DFT results

| formula | space group | system | functional | remark | result |
|---|---|---|---|---|---|
| adsorbed cyclic CH(CH₂CH₃)CH₂CH₂CH₂CH₂ on the CoAl(110) surface exposing both Al and Co | - | - | optB88-vdW//rev-vdW-DF2 | the same calculation in rev-vdW-DF2 missed its lab check | adsorption energy ΔE_ads (exothermic negative) -0.81 eV; formation energy referenced to gas-phase CH₄ and H₂ 3.85 eV |
| amorphous Si₃N₄ with surface densities of 4.3 NH₂ and 4.3 NH per nm² | - | reaction N-H* + Ru(PhEt)(Et-chd) → N-Ru(Et-chd)(PhEt·H)* (Ru(PhEt)(Et-chd) = (1-ethyl-1,4-cyclohexadiene)(ethylbenzene)ruthenium) at a full inhibitor layer of acetylacetone (enol) (bound by Hacac + NH2* → C5H7O2* + NH3; 3.4 per nm²), cell footprint 1.16 nm², gas pressure set to 10 Pa | transition-state theory on rev-vdW-DF2//r2SCAN+rVV10 | not checked against measurements; crowded by its periodic images; from a constrained structure, not a true saddle; its edge-sharing tetrahedra may be unusually reactive; one patch of a glass that a learned potential made; the slab has a lower form; with estimated vibrations | log10 of the rate constant from the adsorbed state in s⁻¹ at 250 °C -65.7 |
| protolytic elimination of CH₄ from Al(CH₃)₃ + N₂H₄ to form Al(NH₂NH)(CH₃)₂ in the gas phase | - | - | ωB97X-D3(BJ) | - | reacting Al-C bond length in reactant 1 1.96 angstrom; Mayer bond order of the reacting Al-C bond in the first reactant 1.05; q_Hirshfeld(Al) in the first reactant 0.59 e; r(H-N) for the reacting bond of reactant 2 1.02 angstrom; H-N Mayer BO (reacting bond, reactant 2) 0.99 |
| CH₃C(CH₂)(CH₃)N adsorbed on (112)-oriented, Si-terminated tetragonal MoSi₂ after predeposition of 16.9 Si atoms per nm² | - | simulation cell of 1.24 nm² in the surface plane | optB88-vdW//rev-vdW-DF2 | the same calculation in rev-vdW-DF2 missed its lab check on clean surfaces; the surface itself rearranges; the layer rearranges into a lower form than its reference | formation energy taking CH₄(g), NH₃(g) and H₂(g) as reference states 1.25 eV; ΔE_ads relative to the clean surface (positive = weaker adsorption) -0.47 eV |
| surface-bound SiCl₂F₂ on silicon-terminated C54-TiSi₂(111) | - | - | detailed balance with unit sticking on rev-vdW-DF2 | this method missed its lab check on binding energies | desorption rate constant at 200 °C, log10(k/s⁻¹) 13.3; desorption rate constant at 300 °C, log10(k/s⁻¹) 13.7; desorption rate constant at 400 °C, log10(k/s⁻¹) 13.9 |
| amorphous indium-gallium oxide (1:1 In:Ga) | - | O atom (bonded to 3 Ga; 3.55 Å from the defect) at interstitial H (charge -1; as a hydroxyl; nearest metals In at 2.6 Å, In at 2.7 Å, Ga at 2.8 Å, In at 2.8 Å and In at 3.0 Å) | LAK on r2SCAN geometries | such values missed their lab check; a learned potential made the glass; the structure isn't a minimum in HSE06; metals trap two of the electrons, and in HSE06 such forms are almost never as stable as charge +1; includes a lasting rearrangement of the glass | ¹⁷O quadrupole coupling C_Q (eQV_zz/h) 5.96 MHz |
| amorphous indium gallium zinc oxide with an atomic ratio of In:Ga:Zn = 1:3:6 | - | O atom (bonded to 2 In and 2 Zn at 1.85 to 2.25 Å), pristine structure from quench run 2 | HSE06 on r2SCAN geometries | such values missed their lab check; a learned potential made the glass | ¹⁷O quadrupole coupling C_Q (eQV_zz/h) 1.83 MHz |
| NHCl + Cl⁺ + 2e⁻ channel in the electron ionization of gas-phase NHCl₂ | - | - | r2SCAN-D4//ωB97X-D3(BJ) | not checked against measurements | thermochemical onset at 0 K 14.90 eV |
| hydroxylated α-Al₂O₃(0001) (15.3 bridging OH/nm²) | - | Ga atom (bonded to Cl, and to O of the surface) of intact adsorbed GaCl, at a coverage of 0.73/nm² | HSE06 ΔSCF on r2SCAN+rVV10 geometries | its lab check passed, but had no case like this; partly dissociated, with a bond stretched by over 18%; its calibration, in a metal, may not carry over | BE(Ga 2p3/2) relative to E_vac of the surface prior to adsorption (single-line experimental calibration) 1121.73 eV |
| amorphous indium gallium zinc oxide with an atomic ratio of In:Ga:Zn = 1:3:2 | - | Ga atom (neighbours O at 1.83, 1.86 and 1.86 Å; nearest metal Ga at 3.11 Å; 1.57 Å from the defect) with the most spin in its sphere at an O vacancy (charge +1; the missing O was bonded to 2 Ga and 1 Zn; nearest metals Ga at 1.6 Å, Zn at 1.9 Å, Ga at 2.5 Å, Ga at 3.0 Å and In at 3.5 Å) | HSE06 on r2SCAN geometries | not checked against measurements; a learned potential made the glass; it may ionize in a larger cell; this method's Ga and In couplings were 30 to 70% too small in two measured radicals; the isotropic part lacks core polarization; this form is never the stable one in HSE06 | a_iso for ⁶⁹Ga 2773 MHz; ⁶⁹Ga principal hyperfine coupling (smallest in magnitude) 2701 MHz; intermediate-magnitude principal value of the ⁶⁹Ga hyperfine tensor 2702 MHz; ⁶⁹Ga hyperfine tensor eigenvalue of greatest magnitude 2917 MHz |
| monoclinic HfZrO₄ | Pc | W replacing Hf, net magnetization 1 μB (q = -5), 0 μB (q = -6) | HSE06 | one charge is never the lowest (negative U); the same atoms are lower as another defect; a lower electronic state was found; an unsure charge correction; the host also self-traps holes; such values missed their lab check | 0 K emission peak width (FWHM) for capture of a VBM hole by the -6 charge state 0.42 eV |
| amorphous HfO₂ with 6.7×10¹⁴ OH/cm² | - | reaction O-H* + Hf(NMe2)4 → O-Hf(NMe2)3* + HNMe2 (Hf(NMe2)4 = tetrakis(dimethylamido)hafnium) at a full inhibitor layer of methoxytrimethylsilane (bound by SiMe3(OMe) + H* → SiC3H9* + CH4O; 2.5 per nm²), cell footprint 1.19 nm², gas pressure set to 10 Pa | transition-state theory on optB88-vdW//r2SCAN+rVV10 | not checked against measurements; a surface atom is drawn up, over an unknown barrier; one patch of a glass that a learned potential made; the top may be a constrained point on the way into the layer; with estimated vibrations | log10(net TOF / s⁻¹) at 150 °C, without competing reactions -10.2; log10(net TOF / s⁻¹) at 250 °C, without competing reactions -9.3; log10(net TOF / s⁻¹) at 350 °C, without competing reactions -8.7 |
| cubic Mo₃Al | Pm-3n | Cl interstitial | r2SCAN | - | defect relaxation volume (216-site supercell) 21.3 Å³; nearest defect atom–Mo distance 2.19 angstrom; Bader net charge of the chlorine atom forming the defect -1.25 e |
| reaction Rh(Me-amd)(CO)2* → Rh(CH3NC(CH2)NCH3)(CO)2* + H* on Si-terminated MnP-type RhSi(011) (axes b < a < c) | - | Me-amd: N,N'-dimethylacetamidinate | r2SCAN+rVV10//rev-vdW-DF2 | this method puts whole depositions too far uphill | reaction energy with each species adsorbed separately 0.10 eV |
| inward diffusion of C at the Nb(110) surface | - | 1.6 C atoms/nm², from its most stable site on the surface to that up to 2.15 Å deep | BEEF-vdW + harmonic transition-state theory on rescaled rev-vdW-DF2 geometries and vibrations | - | common logarithm of the first-order rate constant (s⁻¹) at 200 °C 1.2; common logarithm of the first-order rate constant (s⁻¹) at 300 °C 3.3; common logarithm of the first-order rate constant (s⁻¹) at 400 °C 4.7 |
| hexagonal MoP | P-6m2 | freestanding [0001]-oriented nanowire, 0.48 nm in diameter,, 4 atoms/cell, cell formula Mo₂P₂ | PBEsol on rescaled r2SCAN geometries | not checked against measurements; partly reconstructed from the ideal cut | per-atom excess energy E_exc vs. bulk (0 K) 1.773 eV/atom; (E − E_bulk)/A at 0 K (A the nominal surface area) 2.40 J/m^2 |
| hexagonal NbGe₂ | P6₂22 | structure optimized with r2SCAN | HSE06 + Boltzmann transport with a constant relaxation time | the same calculation in r2SCAN missed its lab check on Hall coefficients for a constant mean free path | initial slope dρ_H/dB of the ordinary Hall resistivity for B ∥ a at 295 K (negative if electron-like) 1.33 ×10⁻¹⁰ m³/C; 295 K low-field ordinary Hall coefficient (B along c, electrons negative, holes positive) 1.33 ×10⁻¹⁰ m³/C; direction-averaged ordinary low-field Hall coefficient RH at 295 K (negative for electrons) 1.33 ×10⁻¹⁰ m³/C |
| reaction cyclo[CCHCHCHCHCH]* → cyclo[CCCHCHCHCH]* + H* on Si-terminated TiSi(210) (axes b < c < a) | - | - | r2SCAN+rVV10//rev-vdW-DF2 | the same calculation in rev-vdW-DF2 missed its lab check | forward barrier Ea,fwd, referenced to the adsorbed reactant 1.06 eV |
| bixbyite In2O3 | Ia-3 | S on O's site, charge +1, spin 1/2, about C1 symmetry | r2SCAN on HSE06 geometries | this charge is never the stable one | summed spin population Σρ(In) 0.01 electrons; summed spin population Σρ(O) 0.57 electrons; summed spin population Σρ(S) 0.41 electrons |
| Σ61 (11 1 0)[001] symmetric tilt grain boundary in bcc Ta | - | - | PBEsol | the same calculation in r2SCAN missed its lab check | grain-boundary energy, γGB 0.948 J/m^2 |
| P21/c Hf₀.₅Zr₀.₅O₂ with 3.12% of the cations replaced by Y and 3.12% by Ta | - | zero pressure, one Hf₁₅Zr₁₅YTaO₆₄ SQS | r2SCAN+rVV10 | - | effective coordination number of Ta 6.6; average bond distance of Ta to its bonded neighbors 2.045 angstrom; effective coordination number of O 3.4; average bond distance of O to its bonded neighbors 2.134 angstrom |
| NiCp2 adsorbed on bare Cu(111) | - | associative (non-dissociative) adsorption at 1.14 nm⁻² | r2SCAN+rVV10 | - | min. d(C–Cu), adsorbate C to surface Cu 2.60 angstrom; largest Δd(Ni-C) on adsorption -0.019 angstrom |
| bare molybdenum(110) | - | butanal adsorbed, lateral cell area: 1.12 nm² | optB88-vdW//r2SCAN+rVV10 | not checked against measurements | molecular adsorption energy, E(surface + molecule) − E(surface) − E(molecule) -2.25 eV |
| [CrCl₄(H₂O)₂]⁻ anion in water | - | octahedral coordination, spin quartet | B3LYP-D4/C-PCM with no outer waters | - | shortest chromium–chlorine bond length 2.326 angstrom; maximum Cr–Cl bond length 2.365 angstrom; length of the Cr–O(aqua) bond 2.113 angstrom |
| bulk solid Sc(C₅H₅)₃ | - | molecular crystal, space group P212121, 4 formula units per primitive cell, hypothetical packing copied from the Yb analogue | r2SCAN+rVV10//rev-vdW-DF2 | the same calculation in rev-vdW-DF2 missed its lab check on differences between like compounds; melting and decomposition are ignored | log10 of the 25 °C saturation vapor pressure in Pa -5.2; log10 of the 125 °C saturation vapor pressure in Pa 0.0; log10 of the 175 °C saturation vapor pressure in Pa 1.7; log10 of the 225 °C saturation vapor pressure in Pa 3.0; sublimation temperature T_sub at a vapour pressure of 1 mmHg 463 K |
| aqueous conversion of [Ca(C2H6O7P2)(H2O)5] (capped trigonal prismatic, singlet, ligand bound by 2 phosphoryl O, protonated at alcohol O and phosphoryl O ×2) to [Ca(C2H6O7P2)(H2O)4] (octahedral, singlet, ligand bound by 2 phosphoryl O, protonated at alcohol O and phosphoryl O ×2) | - | balanced by liquid water; ligand, in any protonation state: 1-hydroxyethane-1,1-diphosphonate | r2SCAN-D4/SMD//B3LYP-D4 with no outer waters | not checked against measurements | ΔG°(25 °C) 17.8 kJ/mol |
| amorphous indium gallium zinc oxide with an atomic ratio of In:Ga:Zn = 1:2:1 | - | Ga atom (neighbours O at 1.83, 1.83, 1.88 and 1.89 Å; nearest metal In at 2.99 Å; 4.7 Å from the defect) at an O vacancy (charge +1; the missing O was bonded to 1 In and 2 Ga; nearest metals Ga at 1.7 Å, In at 2.7 Å, Ga at 2.9 Å, Ga at 3.0 Å and Zn at 3.1 Å) | HSE06 on r2SCAN geometries | a learned potential made the glass; this form is never the stable one in HSE06 | spin-up minus spin-down s-electron count in the atomic PAW sphere 0.003 electrons; p spin population ρp inside the atom's PAW sphere 0.003 electrons; d-projected spin population within the atomic PAW sphere 0.001 electrons |
| Si2CN4 | Aea2 | interstitial F, with the pure elements as reservoirs | r2SCAN with HSE06 band edges | a lower state may be missing; not checked against measurements | defect formation energy at mid-gap -2.25 eV; q minimizing the formation energy E_f(q) at EF = Eg/2 above the VBM -1 e |
| (111) face of bare silver | - | ordered monolayer of the carboxylic acid C5H10O2 (R-COOH → RCOO* + ½ H2, R = butyl), 5.56 molecules/nm², 2 per cell | BEEF-vdW on rev-vdW-DF2 geometries | not checked against measurements | reaction energy per molecule relative to the uncoated surface and gas-phase molecules (negative = favorable) -0.20 eV; work function of the unfunctionalized surface 4.65 eV |
| Si-doped polar orthorhombic Hf₀.₅Zr₀.₅O₂ (Pca2₁) with Si on 6.25% of cation sites | - | (111) film, biaxial strain ε = -2%, one quasi-random cation arrangement in a Hf₁₅Zr₁₅Si₂O₆₄ cell | LDA | not checked against measurements | a-axis lattice constant 5.196 angstrom; cell parameter b 4.931 angstrom; c-axis lattice constant 4.960 angstrom |
| OH⁻-induced splitting of SiF₃-OSi(OH)F₂ (SiO₂ model cluster) at its Si–O bond under aqueous conditions | - | microsolvated by 3 extra waters, 1 mol/L etchant, associative route | LC-ωPBE-D3(BJ)/SMD//B3LYP-D4 | this method missed its lab check; the change with temperature is unreliable | log10 of the reaction rate per bond in 1/s from the Eyring equation at 80 °C with 1 M etchant 3.9 |
| amorphous InGaZnO4 of low density (4.75 g/cm³) | - | Zn atom (bonded to 4 O; 3.91 Å from the defect) at an O vacancy (charge 0; the missing O was bonded to 1 In and 2 Ga; nearest metals Ga at 1.5 Å, In at 1.9 Å, Ga at 2.7 Å, Zn at 3.2 Å and Zn at 3.3 Å) | r2SCAN | not checked against measurements; a learned potential made the glass; with the core hole its sign may differ | initial-state contribution to the Zn 1s binding energy shift from the average over Zn atoms in the defect-free film 0.04 eV; defect-induced initial-state shift in the Zn 1s binding energy of the same atom -0.09 eV |